Calculated properties

Nb3C2 in P-3m1; r²SCAN+rVV10; spin polarisation of the current, negative for the minority spin: 0.00 %; root-mean-square Fermi velocity: 4.17 10⁵ m/s; lowest plasma frequency of any direction: 3.20 eV; resistivity times mean free path: 12.3 10⁻¹⁶ Ω m²; resistivity times mean free path, along the best axis: 10.4 10⁻¹⁶ Ω m²; resistivity times mean free path, along the worst axis: 19.1 10⁻¹⁶ Ω m²
intermetallic MgAu2 in I4/mmm, tetragonal; r²SCAN+rVV10; spin polarisation of the current, negative for the minority spin: 0.00 %; root-mean-square Fermi velocity: 12.45 10⁵ m/s; lowest plasma frequency of any direction: 7.90 eV; resistivity times mean free path: 9.3 10⁻¹⁶ Ω m²; resistivity times mean free path, along the best axis: 8.2 10⁻¹⁶ Ω m²; resistivity times mean free path, along the worst axis: 9.9 10⁻¹⁶ Ω m²
YPt2Si2 in I4/mmm; r²SCAN+rVV10; spin polarisation of the current, negative for the minority spin: 0.00 %; root-mean-square Fermi velocity: 5.78 10⁵ m/s; lowest plasma frequency of any direction: 4.77 eV; resistivity times mean free path: 11.1 10⁻¹⁶ Ω m²; resistivity times mean free path, along the best axis: 8.9 10⁻¹⁶ Ω m²; resistivity times mean free path, along the worst axis: 12.6 10⁻¹⁶ Ω m²
intermetallic Zr4RuPd in P4/mcc, tetragonal; r2SCAN meta-GGA; spin polarisation of the current, negative for the minority spin: 0.00 %; lowest plasma frequency of any direction: 2.39 eV; highest plasma frequency of any direction: 2.45 eV; resistivity times mean free path: 20.9 10⁻¹⁶ Ω m²; resistivity times mean free path, along the best axis: 20.6 10⁻¹⁶ Ω m²; resistivity times mean free path, along the worst axis: 21.0 10⁻¹⁶ Ω m²
indium zirconium sulfide (InZr2S4) in P2/m, monoclinic; r²SCAN+rVV10; spin polarisation of the current, negative for the minority spin: 0.00 %; root-mean-square Fermi velocity: 4.71 10⁵ m/s; lowest plasma frequency of any direction: 1.47 eV; resistivity times mean free path: 29.4 10⁻¹⁶ Ω m²; resistivity times mean free path, along the best axis: 19.2 10⁻¹⁶ Ω m²; resistivity times mean free path, along the worst axis: 110.0 10⁻¹⁶ Ω m²
AlTi4N3 in P63/mmc; r2SCAN meta-GGA; spin polarisation of the current, negative for the minority spin: 0.00 %; lowest plasma frequency of any direction: 1.67 eV; highest plasma frequency of any direction: 1.79 eV; resistivity times mean free path: 53.7 10⁻¹⁶ Ω m²; resistivity times mean free path, along the best axis: 50.9 10⁻¹⁶ Ω m²; resistivity times mean free path, along the worst axis: 55.2 10⁻¹⁶ Ω m²
CaSb3O7 in Pnma, orthorhombic; r2SCAN meta-GGA; spin polarisation of the current, negative for the minority spin: 0.00 %; lowest plasma frequency of any direction: 0.64 eV; highest plasma frequency of any direction: 2.06 eV; resistivity times mean free path: 54.8 10⁻¹⁶ Ω m²; resistivity times mean free path, along the best axis: 28.2 10⁻¹⁶ Ω m²; resistivity times mean free path, along the worst axis: 255.6 10⁻¹⁶ Ω m²
strontium gold nitride (Sr2AuN) in Cmcm, orthorhombic; r2SCAN meta-GGA; spin polarisation of the current, negative for the minority spin: 0.00 %; lowest plasma frequency of any direction: 0.40 eV; highest plasma frequency of any direction: 1.07 eV; resistivity times mean free path: 240.3 10⁻¹⁶ Ω m²; resistivity times mean free path, along the best axis: 160.1 10⁻¹⁶ Ω m²; resistivity times mean free path, along the worst axis: 774.3 10⁻¹⁶ Ω m²